Simulation summary

compound & symmetry & system & theory & d(Cu–Cu) of the most stretched bond at a compressive strain of 0% [Å] & d(Cu–Cu) of the most stretched bond at a compressive strain of 0.8% [Å] & d(Cu–Cu) of the most stretched bond at a compressive strain of 2% [Å] & d(Cu–Cu) of the most stretched bond at a compressive strain of 4% [Å] & d(Cu–Cu) of the most stretched bond at a compressive strain of 6% [Å] & d(Cu–Cu) of the most stretched bond at a compressive strain of 8% [Å] \\
\hline
Cu & Fm-3m & in compression along [111], other stresses relaxed & DFT (r2SCAN) & 2.527 & 2.532 & 2.541 & 2.558 & 2.578 & 2.603 \\